DFT results

HSE06+rVV10 on r2SCAN+rVV10 geometries predicts that one Mo atom on free-standing monolayer h-BN with a four-atom hole (one N and its three neighbours) whose 6 rim atoms are replaced by O (remark: the same calculation in r2SCAN+rVV10 missed its lab check; the top is a crossing of two electronic states) has an energy relative to the free atom (at the transition state for passing through) of 0.63 eV and an energy relative to an adatom on the pristine sheet (at the transition state for passing through) of 0.86 eV.
r2SCAN+rVV10 predicts that the reaction [C4H12NSi]* + Ru(PhEt)(Et-chd) → [C4H12NSi]Ru(PhEt)* + Et-chd (Ru(PhEt)(Et-chd) = (1-ethyl-1,4-cyclohexadiene)(ethylbenzene)ruthenium) at a full inhibitor layer of bis(dimethylamino)dimethylsilane (bound by SiMe2(NMe2)2 + H* → SiC4H12N* + C2H7N; 2.1 per nm²), less one molecule per cell, on amorphous SiO2 with 4.1×10¹⁴ OH/cm² (1.45 nm² periodic slab model) (remark: not checked against measurements; a spectator ligand has slipped on or left its metal; from a constrained structure, not a true saddle; one patch of a glass that a learned potential made; the reference layer relaxed to a lower form; the slab has a lower form; the true top may be higher) has a transition-state energy (relative to the separated reactants) of 2.54 eV and an activation barrier (from the adsorbed state) of 3.58 eV.
ωB97X-D3(BJ) predicts that the transition state of the gas-phase abstraction Ni(EtCp)2 + H → Ni(cyclo[C(CH2CH2)CHCHCHCH])(EtCp) + H2 (reaction path with spin multiplicity 2) (remark: spin-contaminated) has a C-H distance (breaking bond) of 1.40 Å, a C-H Mayer bond order (breaking bond) of 0.43, a H-H distance (forming bond) of 0.93 Å and a H-H Mayer bond order (forming bond) of 0.56.
ωB97M-V//ωB97X-D3(BJ) gives the gas-phase dissociation TaCpCl4⁺ → TaCl4⁺ + Cp (remark: not checked against measurements) a dissociation energy at 0 K of 0.88 eV.
r2SCAN+rVV10 predicts that bis(cyclopentadienyl)ruthenium adsorbed on a full inhibitor layer of butylphosphonic acid (bound by BuPO3H2 → PC4H10O3* + ½ H2; 5.4 per nm²) on bare Cu(111) surface (1.48 nm² periodic slab model) has a shortest distance from the molecule's Ru to an inhibitor's H of 3.09 Å, a height of the precursor's Ru above the undisturbed layer's top heavy atom of 3.4 Å and a net Bader charge of the adsorbed molecule of 0.01 e.
transition-state theory on rev-vdW-DF2//r2SCAN+rVV10 predicts that the reaction SiMe(NMe2)3 → SiMe(NMe2)2* + NMe2* (SiMe(NMe2)3 = tris(dimethylamino)(methyl)silane) on bare Mo(110) surface (1.12 nm² surface unit cell, gas-phase pressure of 10 Pa) (remark: this method missed its lab check on sticking probabilities; the saddle may be that of another motion) has a log10 of the net rate per site in s⁻¹, ignoring competing reactions (150 °C) of 4.3, a log10 of the net rate per site in s⁻¹, ignoring competing reactions (250 °C) of 4.2, a log10 of the net rate per site in s⁻¹, ignoring competing reactions (350 °C) of 4.2 and a log10 of the net rate per site in s⁻¹, ignoring competing reactions (450 °C) of 4.0.
r2SCAN+rVV10 predicts that an N atom (in C8H24N4Ta; bonded to 2 C and Ta, and to Ga of the surface) of the adsorbed product of the step Ta(NMe2)5 → Ta(NMe2)4* + NMe2* on bare a-InGaZnO4 (surface concentration Γ = 0.86 nm⁻²) (remark: one small patch, and a learned potential made the glass; the product may have lower forms) has a bond length N-C of 1.48 Å, a bond length N-Ta of 2.38 Å, a bond length N-Ga (to the surface) of 1.94 Å and a height above the adsorbate-free surface's top heavy atom of -0.1 Å.
r2SCAN ΔSCF on HSE06 geometries predicts that an O atom (bonded to 2 Si at 1.59 to 1.62 Å with an angle of 132°; 4.7 Å into the amorphous Si2N2O from the interface) in a stack of Si2N2O/Si(001) (remark: atoms' shifts narrowly missed their lab check; one small model of the interface) has a core-level O 1s binding-energy shift (relative to the mean line inside the amorphous Si2N2O) of -0.01 eV.
vdW-DF2 gives NbCl5 on the 0.25 ML hcp-O (2×2) precovered Ru(0001) surface (molecularly adsorbed at 0.99 per nm²) a shortest bond from adsorbate Nb to surface O of 2.07 Å.
LC-ωPBE-D3(BJ)/SMD//B3LYP-D4 with no outer waters predicts that the aqueous equilibrium [Sn(H2O)5]²⁺ + SO4²⁻ ⇌ [Sn(SO4)(H2O)3] + 2 H2O (ligand, in any protonation state: sulfate) (remark: the same calculation in ωB97M-V/SMD missed its lab check; the method's mean absolute error on like measurements is 8.8 log units) has a log10 of the binding constant at 25 °C of 15.5.
ωB97M-V/SMD//B3LYP-D4 with no outer waters predicts that MoOF5²⁻ (aq) (octahedral, spin multiplicity 2) has a lowest Wiberg bond order from Mo to F of 0.40, a highest Wiberg bond order from Mo to F of 0.51 and a Wiberg bond order from Mo to oxo of 1.84.
HSE06-D3(BJ)//r2SCAN+rVV10 predicts that a neutral Be atom on In's site in H-covered 2×2 InP(001) surface (one hydrogen bonded to each dimer, in-plane cell area 1.39 nm²) (remark: r2SCAN+rVV10 missed its lab check; a carrier lies partly on the slab's underside; its electronic state is in doubt; may include the trapping of the dopant's carrier) has a segregation energy from the tenth atomic layer to the second atomic layer (negative if favourable) of -0.20 eV, a segregation energy from the tenth atomic layer to the fourth atomic layer (negative if favourable) of -0.41 eV, a segregation energy from the tenth atomic layer to the sixth atomic layer (negative if favourable) of -0.04 eV and a segregation energy from the tenth atomic layer to the eighth atomic layer (negative if favourable) of -0.10 eV.
CCSD(T)//ωB97X-D3(BJ) predicts that gaseous OCH2CF3 (name: 2,2,2-trifluoroethoxyl radical) (remark: not checked against measurements) has a vertical ionization energy of 11.69 eV, an adiabatic ionization energy (the cation is rearranged) of 7.78 eV, a vertical electron affinity of 2.33 eV and an anion vertical detachment energy of 2.75 eV.
r2SCAN with semicore states predicts that a Ga atom (bonded to 4 O at 1.82 to 1.88 Å) in amorphous mixed oxide of indium, gallium and zinc in the atomic proportions 5:1:6 (non-defective cell, melt-quench realization 4) (remark: such values missed their lab check; a learned potential made the glass) has a quadrupole coupling C_Q of ⁷¹Ga of 28.2 MHz.
ωB97M-V//ωB97X-D3(BJ) predicts that the gas-phase dissociative ionization e⁻ + GeH2(PMe3) → GeH(PMe3)⁺ + H + 2 e⁻ (remark: not checked against measurements) has a thermochemical threshold energy at 0 K of 9.01 eV.
r2SCAN+rVV10 gives Mo:ZrO2, tetragonal P42/nmc, 12.5% cation-site substitution with 6.25% cation-site vacancies as charge compensation (unstressed, disorder represented by a single Zr26Mo4O64 quasirandom cell) (remark: the tetragonal cell is distorted, and is tetragonal only on average) a volume per cation site of 33.75 Å³.
PBEsol on r2SCAN+rVV10 geometries predicts that anatase-type TiO2 with Ti-site co-doping by 1 Sr and 2 Ta per 8 formula units (most favorable arrangement found, P1 symmetry, no external stress, a ≤ b in the ideal anatase frame) (remark: not checked against measurements) has a mean Born effective charge of Sr along a of 2.43 e, a mean Born effective charge of Sr along b of 2.56 e, a mean Born effective charge of Sr along c of 2.82 e, a mean Born effective charge of O along a of -2.94 e, a mean Born effective charge of O along b of -2.95 e and a mean Born effective charge of O along c of -2.64 e.
PBEsol (partly with r2SCAN force constants) + T-matrix gives a Zn interstitial defect in c-elemental silicon (charge state q = 0) (remark: not checked against measurements; from a small supercell, whose images affect the defect strongly) a resonant phonon-scattering frequency of 2.5 THz.
LAK on r2SCAN geometries predicts that an H atom (neighbours Zn at 1.72 Å (which has 3 O), In at 1.80 Å (4 O); nearest O at 2.48 and 2.63 Å) at an O vacancy holding two H (charge +2; as one H on metal and a hydroxyl; the missing O was bonded to 1 In, 1 Ga and 2 Zn; nearest metals In at 1.8 Å, Zn at 2.0 Å, Zn at 2.2 Å, Ga at 2.4 Å and Zn at 3.6 Å) in amorphous mixed oxide of indium, gallium and zinc in the atomic proportions 2:1:1 (remark: such values missed their lab check, which had only other elements; a learned potential made the glass) has a quadrupole coupling C_Q of ²H of 0.086 MHz and a field-gradient asymmetry η of 0.07.
PBEsol predicts that an ordered alloy with C substituting for 1 of 8 As atoms in GaAs (gallium monoarsenide) [F-43m, cubic] (F-43m Ga8As7C cell, zero net charge, [111] tensile loading, transverse and shear stresses relaxed) (remark: not checked against measurements; earlier instabilities weren't tested) has an ideal tensile strength (first peak of the true stress) of 11.7 GPa, an engineering tensile strain at the peak stress of 13.4 % and a change in the ideal tensile strength from the pure host's of -8.8 %.
PBEsol on HSE06 geometries predicts that an As-on-O substitution in β-gallia (charge +2, spin 1/2, on the O site with 3 Ga at a mean 1.91 Å, about C1 symmetry, nucleus: As with 1 O at 1.83 Å and 2 Ga at 2.31 to 2.48 Å, part of the defect and with the most spin) (remark: this charge is never the stable one) has a quadrupole coupling eQVzz/h of ⁷⁵As of -308 MHz and a net spin on the atom (in its Voronoi cell) of 0.497 electrons.
r2SCAN+rVV10 gives scandium-doped rocksalt ZnO, dopant site fraction 4.17%, compensating cation-vacancy site fraction 2.08% (unstressed, disorder represented by a single Zn45Sc2O48 quasirandom cell) a volume per cation site of 19.32 Å³.
B3LYP-D4/C-PCM predicts that the transition state in the aqueous oxidation of the Ge-H bond of GeH3-H by H2O2 (3 further explicit waters, etchant at 1 mol/L, one-step oxidation; at this point: Ge-O forms, H-O forms, Ge-H breaks, O-O breaks and 4 H transfers) has a Ge-H distance (bond to the leaving group) of 1.682 Å, a magnitude of the imaginary frequency of 842 cm-1, a Ge-O distance (forming bond) of 2.917 Å and an angle between the forming bond and the bond to the leaving group of 9 degrees.
ωB97M-V//ωB97X-D3(BJ) predicts that Zr⁺ production from gas-phase ZrCl⁺ by loss of atomic chlorine (remark: not checked against measurements; an atom's spin-orbit lowering may be too small) has a dissociation energy at 0 K of 4.67 eV.